DFT results

With PBE, we obtain for NiPdFeMn (Ama2) a lattice parameter a of 4.315 Å, a b-axis lattice constant of 9.037 Å, a c-axis lattice parameter of 5.427 Å, a volumetric mass density of 8.659 g/cm3, a mean nearest-neighbour distance of 2.577 Å and a minimum nearest-neighbour distance of 2.558 Å.
Calculations on magnesium orthosilicate (Fd-3m) with PBEsol yield a lattice parameter a of 8.077 Å, a volumetric mass density of 3.547 g/cm3, a mean nearest-neighbour distance of 1.785 Å and an average distance from Si to its 4 nearest neighbors of 1.673 Å. Experimentally, it has a = 8.076 Å (γ (spinel), 300 K, X-ray diffraction) and a density of 3.559 g/cm³ (ringwoodite (γ), single crystal).
With PBEsol, we obtain for Mg2SnCdSe4 (P4/mmm) a lattice parameter a of 4.004 Å and a c-axis lattice parameter of 11.27 Å.
With PBEsol, we obtain for a Ga substitutional on Sb (Ga_{Sb}) in titanium diantimonide (I4/mcm) (1 in 16) a lattice parameter a of 6.653 Å, a c-axis lattice parameter of 5.628 Å, an average distance from the impurity site to the 5 nearest atoms of 2.886 Å and a relative change in volume per atom of -1.054 %.
With r2SCAN, we obtain for a K substitutional on Ba (K_{Ba}) in PtBaSi3 (I4mm) (1 in 5) a lattice parameter a of 4.402 Å, a c-axis lattice parameter of 10.06 Å, an average distance from the impurity site to the 17 nearest atoms of 3.345 Å and a relative change in volume per atom of -1.083 %.
Calculations on Ir2TaZrSi2 (Pmn21) with PBEsol yield a lattice parameter a of 3.854 Å, a b-axis lattice constant of 6.439 Å, a c-axis lattice parameter of 7.324 Å, a volumetric mass density of 13.02 g/cm3, a mean nearest-neighbour distance of 2.512 Å and a minimum nearest-neighbour distance of 2.402 Å.
Calculations on In3Sc2YN6 (C2/m) with r2SCAN yield a lattice parameter a of 14.42 Å, a b-axis lattice constant of 3.314 Å, a c-axis lattice parameter of 6.519 Å, a volumetric mass density of 6.662 g/cm3, a mean nearest-neighbour distance of 2.279 Å and a conventional unit-cell parameter β of 103.7 degrees.
With PBE, we obtain for AgLi2F4 (C2/c) a lattice parameter a of 11.22 Å, a b-axis lattice constant of 5.947 Å, a c-axis lattice parameter of 5.095 Å and a conventional unit-cell parameter β of 106.1 degrees.
With PBEsol, we obtain for Mn substituting for Co in MoWCo4 (F-43m) (6.25% Mn) a lattice parameter a of 6.538 Å, an average distance from the impurity site to the 6 nearest atoms of 2.294 Å and a relative change in volume per atom of 0.435 %.
Calculations on a C substitutional on As (C_{As}) (site 2 of 2) in Al4PAs3 (Amm2) (5.56% C) with PBEsol yield a lattice parameter a of 3.939 Å, a b-axis lattice constant of 7.857 Å, a c-axis lattice parameter of 11.17 Å, an average distance from the impurity site to the 4 nearest atoms of 1.992 Å and a relative change in volume per atom of -2.747 %.
Calculations on hcp Ni (P63/mmc) with PBEsol yield a lattice parameter a of 2.447 Å, a c-axis lattice parameter of 4.014 Å, a volumetric mass density of 9.367 g/cm3, a mean nearest-neighbour distance of 2.447 Å and a minimum nearest-neighbour distance of 2.447 Å. In the lab, Ni (P63/mmc) shows a = 2.495, c = 4.088 Å (α, hcp, 298 K). In the lab, Ni (fc cubic, Fm-3m) shows a density of 8.91 g/cm³ (293 K).
Calculations on 15R-silicon carbide with PBE yield a lattice parameter a of 3.095 Å and a c-axis lattice parameter of 37.97 Å. In experiments on SiC (R3m), a = 3.079, c = 37.78 Å (15R).